DFT results

Formula & System & Functional & Remark & Result \\
\hline
atomic H adsorbed on Ir(211) precovered with 14.6 F per nm² & 1.09 nm² cell & rev-vdW-DF2 & the layer has a lower arrangement that the search missed & q$_{Bader}$(ads) -0.01 e; ΔΦ (after minus before adsorption) 0.02 eV; highest harmonic vibrational frequency of the adsorbate 1546 1/cm \\
SiBr$_2$Cl* on Si-terminated t-MoSi$_2$(112) & - & rev-vdW-DF2 & - & q$_{Bader}$(ads) -0.30 e; work function shift on adsorption at 1 adsorbate per 1.24 nm² 0.42 eV; highest harmonic vibrational frequency of the adsorbate 522 1/cm \\